Simulation summary

Compound & System & Functional & Remark & Result \\
\hline
dissociation of adsorbed Rh(hfac)(CO)₂ into adsorbed Rh(CF₃C(O)CC(CF₃)O)(CO)₂ and adsorbed H on Rh(211) carrying 11.2 preadsorbed B atoms per nm² & 1.78 nm² cell, hfac: hexafluoroacetylacetonate & harmonic transition-state theory on optB88-vdW//rev-vdW-DF2 & the same calculation in rev-vdW-DF2 missed its lab check on clean surfaces' barriers; the surface itself rearranges; may be too fast, as any rise to the separated fragments isn't counted & log10 kf(200 °C) in s⁻¹ 1.6; log10 kf(300 °C) in s⁻¹ 3.5; log10 kf(400 °C) in s⁻¹ 4.9; log₁₀ of the surface reaction probability per collision from the gas phase at 300 °C 0.0 \\
reaction Ir(Me-amd)(CO)2* + O* → Ir(Me-amd)(CO)* + CO2* on Ir(111) precovered with 7.4 O per nm² & 1.61 nm² cell, Me-amd: N,N'-dimethylacetamidinate & harmonic transition-state theory on optB88-vdW//rev-vdW-DF2 & the same calculation in rev-vdW-DF2 missed its lab check on clean surfaces' barriers; the barrier may be too high, as the path starts above the reactants' lowest state; the barrier may be too low, as DFT didn't follow the whole path; DFT didn't follow the whole path; may be too fast, as any rise to the separated fragments isn't counted & log10 of the forward rate constant in s⁻¹ at 200 °C, per site at unit coverages -2.6; log10 of the forward rate constant in s⁻¹ at 300 °C, per site at unit coverages 0.4; log10 of the forward rate constant in s⁻¹ at 400 °C, per site at unit coverages 2.5 \\